Computed values

When RuMn2Ti2 in #166 is calculated with LDA, the net moment is 0.79 μB per atom.
We ran HSE06 on ordered ZnZr0.5Ti0.5 in #99 and found that its density of states within about 0.2 eV of the Fermi level is 0.536 states/eV per atom and its mean Fermi velocity is 4.224 10⁵ m/s.